{"compound": "CsPbI2Cl", "space_group": "Pmn21", "method": "r2SCAN meta-GGA", "mixing energy relative to CsPbI₃ and CsPbCl₃ in the Pnma structure [meV per atom]": 12.96}